Calculated properties

formula	symmetry	theory	calculated band gap [eV]
Mg3HgTe4	P-43m	r2SCAN+D3(BJ)	1.6